platinum digermanide (Pnnm, No. 58) (r2SCAN structure, axes c < a < b) was studied in LAK + Boltzmann transport with a constant mean free path (remark: the same calculation in r2SCAN missed its lab check), where its single-band carrier concentration at 295 K from the absolute value of the mean RH equals 1.10 ×10²² cm⁻³ and its μ_Hall/ℓ (T = 295 K, MFP ℓ in nm) equals 3.22 cm²/Vs.
An O atom (bonded to 2 In and 1 Zn; to 2 In, 1 Ga and 1 Zn without the defect; 3.63 Å from the defect) at an O vacancy holding one H (charge -1; as H on metal; the missing O was bonded to 2 Ga and 1 Zn; nearest metals Zn at 1.5 Å, Ga at 1.7 Å, Ga at 2.1 Å, In at 3.3 Å and In at 3.8 Å) in low-density a-InGaZnO4 (ρ = 5.24 g/cm³) was studied in LAK on r²SCAN geometries (remark: such values missed their lab check; a learned potential made the glass; metals trap two of the electrons, and in HSE06 such forms are almost never as stable as charge +1), where its C_Q(¹⁷O) equals 2.99 MHz.
Within PBEsol ΔSCF on r²SCAN+rVV10 geometries, a surface Hf atom (bonded to 4 O and 2 F, and to O of the adsorbate; 1.0 Å below the adsorbate-free surface's top heavy atom) beside intact adsorbed MeOH on (001) facet of monoclinic-phase HfO2, fluorinated to 7.6 bridging F per nm² (coverage 0.95 per nm²) (remark: its lab check passed, but had no case like this; one of several forms of this termination; the surface is metastable, as it has a lower form; its calibration, in a metal, may not carry over; less sure for a transition metal in a compound) is found to have a binding energy Eb of the hafnium 4f7/2 level with respect to the vacuum level of the surface without adsorbates (calibrated to one measured line) of 22.30 eV.
Within ωB97M-V//ωB97X-D3(BJ), the gas-phase ligand exchange SiF4 + AlH(CH3)2 → SiHF3 + Al(CH3)2F (remark: not checked against measurements) is found to have a 298 K enthalpy of the transition structure for elementary step 1 of 2 on the singlet PES relative to infinitely separated reactants of -18.5 kJ/mol.
Within BEEF-vdW on rescaled rev-vdW-DF2 geometries, Pt in place of one Si atom 4.4 Å below the Si-terminated tetragonal WSi2(112) surface (remark: the same calculation in rev-vdW-DF2 missed its lab check on pure metals) is found to have a substitutional formation energy E_form (Pt supplied by solid platinum, Si removed to solid silicon) of 2.00 eV.
the first transition state in the aqueous cleavage of the Hf-N bond of Hf(NH2)3-NHHf(NH2)3 (a cluster model of a nitrogen-rich nitride of Hf) by HF2⁻ (3 further explicit waters, etchant at 1 mol/L, a path on which the metal first binds the new group; at this point: Hf-F forms) was studied in ωB97M-V/SMD//B3LYP-D4, where its Wiberg bond order (WBO) of the hafnium–nitrogen bond to the leaving group equals 0.51, its IAO charge on the central Hf atom equals 1.54 e, its q_IAO(leaving N) equals -0.97 e and its Wiberg bond index of the forming Hf–F bond equals 0.04.
gaseous AlCl2(NC4H8) (name: dichloro(pyrrolidino)aluminium) was studied in B2GP-PLYP-D3(BJ)//ωB97X-D3(BJ) (remark: not checked against measurements), where its adiabatic ionization potential equals 8.11 eV, its EA_adiab equals 0.66 eV and its first VDE of the corresponding monoanion equals 1.78 eV.
the reaction CH2C(CH2)OH* → CH2C(CH)OH* + H* on Ni(111) was studied in optB88-vdW//rev-vdW-DF2 (remark: the same calculation in rev-vdW-DF2 missed its lab check), where its reaction barrier measured from the adsorbed reactant equals 0.57 eV.
neutral hydrolysis of the Si–N bond in SiH(NH2)2-NHSiH3 (a cluster model of H-rich nitride or polysilazane) in aqueous solution (3 further explicit waters, in pure water, associative path) was studied in LC-ωPBE-D3(BJ)/SMD//B3LYP-D4 (remark: this method missed its lab check; the change with temperature is unreliable; ωB97M-V's Si-N barriers are far below those from measured etch rates), where its log10 of the Eyring rate constant per bond (s⁻¹) in pure water at 80 °C equals 1.1 and its log10 of the Eyring rate constant per bond (s⁻¹) in pure water at 160 °C equals 1.8.
An I atom (in I3Si; bonded to Si; one of 3 alike) of reacted SiI4 (split into I3Si (on Ru) and I (on Ru)) on Ru(0001), with a full layer of H in fcc hollows (coverage 0.99 per nm²) was studied in r²SCAN on r²SCAN+rVV10 geometries (remark: other products may be lower), where its Bader effective charge of iodine in the ground state equals -0.46 e, its q_Bader(I) with the core hole (hole charge included) equals 0.04 e and its Bader electrons gained by the adsorbate upon core-hole creation (overestimates the charge transfer) equals 0.72.
Within CCSD(T)//ωB97X-D3(BJ), the EI fragmentation La(NH2)2 + e⁻ → [NH2]⁺ + La(NH2) + 2e⁻ (gas phase) (remark: not checked against measurements) is found to have a thermochemical threshold Eth(0 K) of 14.85 eV.
Within hybrid DFT (HSE06), polar orthorhombic (Pca21) ZrO2 with Ge on 6.25% of the cation sites, with the dopants filling adjacent cation planes in turn, normal to the polar phase's c axis (stress-free, Zr30Ge2O64 cell) (remark: not checked against measurements) is found to have an average high-frequency dielectric constant ε∞ of 4.62.
Within harmonic transition-state theory on optB88-vdW//rev-vdW-DF2, the surface step RhCl(CO)2* + B* → Rh(CO)2* + BCl* on an Rh(111) slab carrying 23.8 preadsorbed B atoms per nm² (1.01 nm² cell) (remark: the same calculation in rev-vdW-DF2 missed its lab check on clean surfaces' barriers; the surface itself rearranges; an adsorbed state may be short-lived; it may split as it lands; the layer has a lower arrangement that the search missed; the barrier may be too high, as the path starts above the reactants' lowest state; the layer rearranges into a lower form than its reference; may be too fast, as any rise to the separated fragments isn't counted) is found to have a log10 of the forward rate constant in s⁻¹ at 200 °C, per site at unit coverages of -6.8, a log10 of the forward rate constant in s⁻¹ at 300 °C, per site at unit coverages of -3.3 and a log10 of the forward rate constant in s⁻¹ at 400 °C, per site at unit coverages of -0.9.
A P atom (bonded to 2 Si of the surface) of reacted PCl3 (split into P (on Si) and 3 × Cl (on Si)) on adsorbate-free Si(100) with buckled Si-Si dimers in a p(2×2) arrangement (coverage 0.85 per nm²) was studied in PBEsol ΔSCF on r²SCAN+rVV10 geometries (remark: not checked against measurements; other products may be lower), where its shift in P 2p3/2 core ionisation energy relative to phosphorus attached to 3 Cl in PCl3 gas equals -6.54 eV.
Within PW6B95-D3(BJ)//ωB97X-D3(BJ), the reactant complex of the gas-phase ligand exchange Mo(CH2CHCH2)Cp(CO)2 + AlH3 → MoHCp(CO)2 + AlH2(CH2CHCH2) (singlet) (remark: not checked against measurements) is found to have a 298 K enthalpy referenced to the isolated reactants of -57.8 kJ/mol.
pentatitanium trisilicide (P63/mcm, No. 193) (r2SCAN structure) was studied in PBEsol + Boltzmann transport with a constant relaxation time (remark: the same calculation in r2SCAN missed its lab check on Hall coefficients for a constant mean free path), where its 295 K ordinary Hall coeff. (low field, B along a, − for electrons, + for holes) equals 0.167 ×10⁻¹⁰ m³/C, its ordinary weak-field Hall coefficient at 295 K with the field along the c axis (negative for electron-like carriers) equals 6.40 ×10⁻¹⁰ m³/C and its low-field ordinary Hall constant at 295 K, averaged over field directions (positive if hole-like) equals 2.24 ×10⁻¹⁰ m³/C.
Within r²SCAN+rVV10, O-adsorbed Pt(111) (θ = 22.5 O/nm², initially adsorbate-free surface) (0.80 nm² cell) (remark: a rebuilt layer, which a real surface needn't reach; r2SCAN+rVV10's magnetism here may be an artefact) is found to have an avg. Bader partial charge, added O on 3 Pt of -0.78 e and a d_O-Pt (avg.), added O bound to 3 Pt of 2.055 Å.
Within scalar-relativistic CCSD(T), an isolated pair of neutral Si and Zr atoms (lowest electronic state found, head-on collision, by centre-of-mass energy) (remark: not checked against measurements) is found to have a classical turning point at 1000 eV of 0.517 Å and a classical turning point at 3000 eV of 0.3431 Å.
Within r²SCAN ΔSCF, the metal atom (of those within 4 Å) whose 1s level changes most at an O vacancy (charge +2) in non-crystalline Ga-Zn oxide of metal composition Ga:Zn = 1:1 (remark: not checked against measurements; a learned potential made the glass; without the cell's charged background, about 0.2 eV higher per unit of positive charge; some sites include a lasting rearrangement of the glass) is found to have a Zn 2p XPS binding-energy shift from the element's average in the defect-free film (mean over 6 Zn-occupied sites) of 0.46 eV, a minimum Zn 2p core-level binding-energy shift over 6 Zn sites (relative to the Zn mean in the defect-free film) of 0.04 eV, a Zn 2p BE shift vs. the defect-free film's Zn mean (highest of 6 sites occupied by Zn) of 1.19 eV, a mean Zn 2p core-level binding-energy shift over the 3 sites bonded to 3 O (relative to the Zn mean in the defect-free film) of 0.81 eV and a mean Zn 2p core-level binding-energy shift over the 3 sites bonded to 4 O (relative to the Zn mean in the defect-free film) of 0.11 eV.
an O vacancy near the interface of amorphous Al2O3 on amorphous InGaZnO4 (1.2 Å into the amorphous Al2O3 from interface 1, total charge +1, reaction: H in the O vacancy → the vacancy + H on a nearby anion) was studied in hybrid DFT (HSE06) (remark: one path at one site in one model; the reactants have a lower arrangement; not checked against measurements), where its forward reaction barrier equals 1.87 eV.
Within DD-RSH-CAM, Mo in an interstitial position in h-boron nitride (remark: a lower state may be missing; this method missed its lab check) is found to have a highest stable defect charge state of 3 e and a lower limit of the stable charge states of -2 e.
OH adsorbed on a bare TiSi2 (C54) (001) slab (coverage 0.64 per nm², intact) was studied in RPA@PBEsol//r²SCAN+rVV10 (remark: not checked against measurements; the thin slab distorts; the surface is metastable, as it has a lower form), where its binding energy to the surface (negative if bound) equals -3.91 eV.
Ru adatom on free-standing graphene with a hexavacancy (one six-membered ring missing) whose 6 rim atoms are replaced by N (where it lands) was studied in r²SCAN+rVV10 (remark: the spin state depends on the k-mesh), where its Hirshfeld spin population of Ru, N↑ − N↓ equals 3.10 μ_B and its net spin magnetization equals 3.97 μ_B.
Within HSE06-D3//r²SCAN+rVV10, NH3 adsorbed on bare hexagonal La2O3(0001) (coverage 0.83 per nm², intact) is found to have a binding energy to the surface (negative if bound) of -0.70 eV.
B2H6 adsorbed on bare AlN(10-10) (coverage 1.08 per nm², reacted: 1 of its B on 1 N, 1 of its B on 1 Al, rearranged, and in the adsorbate 1 B-H bond opened) was studied in r²SCAN+rVV10 (remark: not checked against measurements; other products may be lower), where its reactive adsorption energy from the gas (negative if exothermic) equals -2.51 eV.
Within optB88-vdW//PBE0-D3(BJ), the gas-phase reaction cyclo[CH(CH3)CH2CH2CH2CH2CH2] → cyclo[CH(CH3)CH2CH2CH2CHCH] + H2 (remark: not checked against measurements) is found to have a ΔHr(T = 298 K) of 107.4 kJ/mol.
Within r²SCAN with half a core hole, an O atom (neighbours Zn at 2.06 Å (which has 4 O), In at 2.14 Å (6 O), In at 2.15 Å (6 O), In at 2.20 Å (5 O)) in amorphous In-Ga-Zn-O (In:Ga:Zn = 4:2:3) (defect-free, quenched sample 1, 1 eV broadening, energy scale calibrated to ZnO's measured peak) (remark: such values missed their lab check; a learned potential made the glass) is found to have a leading-edge position of the O K-edge XAS at σ_abs = 0.25 Mb of 531.44 eV, a centre of gravity of the oxygen K-edge X-ray absorption spectrum over 528–548 eV of 538.61 eV, an O K-edge XAS peak position (1st of 5 peaks) of 533.4 eV, an energy of the 2nd of 5 maxima in the oxygen K-edge X-ray absorption spectrum of 536.0 eV, an O K-edge absorption peak energy (3rd of 5 peaks) of 538.2 eV and an O K-edge NEXAFS peak position (4th of 5) of 540.8 eV.
wurtzite AlN with Mg on 25% of the cation sites and Ta on 12.5% of the cation sites ((0001) film at +1% biaxial strain, one quasi-random Al30Mg12Ta6N48 cell) was studied in r²SCAN+rVV10, where its ECN(N) equals 3.8 and its average bond length of N equals 1.940 Å.
Within DFT (r2SCAN), the 11 O atoms (those within 4 Å of the defect) at an O vacancy (charge +2; the missing O was bonded to 2 In and 1 Ga; nearest metals In at 2.2 Å, Ga at 2.3 Å, In at 2.6 Å, In at 3.0 Å and Ga at 3.4 Å) in amorphous In-Ga-Zn-O (In:Ga:Zn = 3:2:1) (remark: not checked against measurements; a learned potential made the glass; without the cell's charged background, about 0.2 eV higher per unit of positive charge) is found to have a mean O 1s ΔBE (initial state, same atoms, defective minus defect-free) of 0.17 eV.
an Y_Zr–V_O pair at the 180° domain wall lying in the (010) plane of the polar o-phase (Pca2₁) of ZrO2 (with the tetragonal pattern kept and the polar layers in register, charge +1, defect at (0, 0, 0) and (-0.25, -0.25, -0.25) of the non-polar parent's cell, 3-fold O site, one defect per 54 Å² of wall, wall moving with oxygen staying in its cation tetrahedron) was studied in LDA on r²SCAN+rVV10 geometries (remark: not checked against measurements; the defect's form is only metastable; the wall slides freely from some places; only estimated from the clean wall's barrier; uncorrected for its images' field, which can attract the wall), where its largest overall uphill energy for the domain wall to get past the defect, easier of the two directions equals 1.429 eV and its overall migration barrier of the domain wall past the defect in the harder direction equals 1.516 eV.
the reaction Si(OH)3-OSn(OH)3 + HF + H3O⁺ (aqueous Si–O cleavage, Sn silicate cluster model) (3 further explicit waters, etchant at 1 mol/L, its parts already together, associative path) was studied in ωB97M-V/SMD//B3LYP-D4 (remark: this method missed its lab check; the metal has fewer neighbors than in many solids, so may react far more easily than its film; the metal may hold too few waters; forms with a further bridge, which can be much lower, were left out), where its Gibbs free energy barrier at 25 °C (largest rise from the reactants or any preceding minimum) equals 43.9 kJ/mol and its log10 k (Eyring, per bond, k in s⁻¹, 25 °C, 1 M preassociated etchant) equals 5.1.
Within rev-vdW-DF2, the reaction CHCCH* → CHCC* + H* on N-terminated ε-TaN(10-11) (remark: this method missed its lab check) is found to have a reaction barrier measured from the adsorbed reactant of 0.91 eV.